Computed values

Bi3Sb2Te (P-3m1, #164); DFT-HSE06; density of states within about 0.2 eV of the Fermi level: 0.548 states/eV per atom
AuCu intermetallic (Pm-3m, #221); DFT-HSE06; density of states within about 0.2 eV of the Fermi level: 0.240 states/eV per atom; mean Fermi velocity: 15.03 10⁵ m/s; energy relative to the I41/amd structure: -3.17 meV/atom
Sn2SSeTe2 (P3m1), -1% biaxial strain in the (0001) plane; DFT (LDA); density of states within about 0.2 eV of the Fermi level: 0.313 states/eV per atom
NbPt (Pmma); r2SCAN+SOC; density of states within about 0.2 eV of the Fermi level: 0.820 states/eV per atom; mean Fermi velocity: 4.072 10⁵ m/s
TmBi2O4Br (P4/mmm, #123); DFT-r2SCAN; density of states within about 0.2 eV of the Fermi level: 0.650 states/eV per atom; spin polarisation near the Fermi level: -100 %; largest spin moment on one atom: 1.864 μB
SrSn5 intermetallic (P6/mmm, #191); WC; density of states within about 0.2 eV of the Fermi level: 0.463 states/eV per atom
Tl2BaPtO4 (I-4m2); HSE03; density of states within about 0.2 eV of the Fermi level: 0.210 states/eV per atom
lanthanum copper silicide LaCuSi2 (R-3m, #166); DFT-HSE06; density of states within about 0.2 eV of the Fermi level: 0.220 states/eV per atom; mean Fermi velocity: 6.231 10⁵ m/s
Al5N2As3 (Imm2, #44); DFT-HSE06; density of states within about 0.2 eV of the Fermi level: 0.023 states/eV per atom
SrPbCu2As2 (P-3m1), on the lattice of SrBaCu2As2; DFT-r2SCAN; density of states within about 0.2 eV of the Fermi level: 0.195 states/eV per atom
barium iridium zinc nitride Ba2IrZnN (P4/mmm, #123); MS0; density of states within about 0.2 eV of the Fermi level: 0.430 states/eV per atom
MgSn2 intermetallic (R32, #155); N12 (remark: doubtful); density of states within about 0.2 eV of the Fermi level: 0.482 states/eV per atom